{"compound": "YMgIn3SnN6", "space_group": "P21, no. 4", "method": "r2SCAN meta-GGA", "net spin moment [μB/atom]": 0.0}
{"compound": "PON", "space_group": "I41/a", "method": "r2SCAN meta-GGA", "ρ [g/cm^3]": 2.08, "energy above the convex hull of competing phases [meV/atom]": 25, "cohesion energy [eV atom⁻¹]": 4.93}
{"compound": "LiInGa2", "space_group": "P4/mmm, no. 123", "system": "spin-orbit: if heavy", "method": "r²SCAN with the coupling to phonons", "electronic heat capacity coefficient calculated with r2SCAN, after any correction for spin-orbit interaction [mJ/(mol K²)]": 5.73}
{"compound": "Ca2Al3C4", "space_group": "R-3m, no. 166", "system": "gap: HSE06, wavelength: 207, period: 100, width: 30, height: 150", "method": "r²SCAN with the gap of HSE06, with independent particles", "film RI at 207 nm": 2.64, "Im(ñ) of the film at 207 nm": 1.43}
{"compound": "Cs2Sn5Si3B16N16F24", "space_group": "P1", "method": "HSE06 hybrid DFT", "remark": "without LO-TO splitting", "maximum zone-center phonon frequency (no LO-TO splitting) [1/cm]": 1551}
{"compound": "HgZnAs4", "space_group": "P41", "method": "r²SCAN+rVV10", "calculated bandgap [eV]": 0.7}
{"compound": "Ga2SnSe3", "space_group": "P63mc", "method": "r²SCAN+rVV10", "shear elastic modulus [GPa]": 15, "elastic modulus (E) [GPa]": 38}
{"compound": "TlCuO", "space_group": "I41/a", "method": "r²SCAN+U", "formation enthalpy [eV atom⁻¹]": -0.6}
{"compound": "CdSc2O4", "space_group": "Cmcm, no. 63", "method": "DD-r²SCANH with spin-orbit coupling", "Eg^dir − Eg (DD-r2SCANH) [eV]": 0.04}
{"compound": "BaSb2", "space_group": "P21/m, no. 11", "method": "HSE06 hybrid DFT", "calculated bandgap [eV]": 0.0}
{"compound": "RbHg3Cd3GeAs3S12", "space_group": "R3, no. 146", "system": "(0001)-oriented surface", "method": "r²SCAN+rVV10", "surface energy [J/m^2]": 0.5}
{"compound": "AgSi2P3", "space_group": "Imm2", "system": "temperature: 300", "method": "Boltzmann equation in PET-MAD, on a structure that the potential relaxed and DFT didn't", "average lattice thermal conductivity at 300 K from the Boltzmann transport equation with a machine-learned potential [W m-1 K-1]": 9.63, "largest eigenvalue of the κl tensor at 300 K (MLIP + BTE) [W m-1 K-1]": 10.18, "lowest directional lattice thermal conductivity at 300 K from the Boltzmann transport equation with a machine-learning interatomic potential [W m-1 K-1]": 9.24, "lattice thermal conductivity anisotropy ratio κ_max/κ_min at 300 K (BTE, machine-learned potential)": 1.10, "average isotopically pure lattice thermal conductivity at 300 K (BTE, machine-learning potential) [W m-1 K-1]": 9.71, "mean ratio of phonon linewidth to phonon frequency at 300 K from the Boltzmann equation with MLIP force constants [%]": 1.39}
{"compound": "Fe2SnS4", "space_group": "P-42m, no. 111", "system": "(211)-oriented surface", "method": "r2SCAN meta-GGA", "surface energy [J/m^2]": 0.5}
{"compound": "Ti3N2", "space_group": "Pnma, no. 62", "method": "r2SCAN meta-GGA", "plasma frequency anisotropy ωp,mid/ωp,max along the principal axes": 0.75, "solar-weighted absorptance of a planar surface [%]": 41, "light transmittance τv of a layer of thickness 10 nm under daylight illumination [%]": 21, "−Re(ε)/Im(ε) at a wavelength of 532 nm": 0.18, "R at 532 nm [%]": 57, "reflectance contrast between polarisations at 532 nm [points]": 3}
{"compound": "Sc3P2S", "space_group": "P63/mmc", "method": "DFT (PBEsol)", "square-wire resistivity ρ (w = 8 nm, T = 300 K) [μΩ cm]": 25.3}
{"compound": "BiMgGaS4", "space_group": "P4/nnc, no. 126", "system": "(100)-oriented surface", "method": "r²SCAN+rVV10", "surface energy [J/m^2]": 0.4}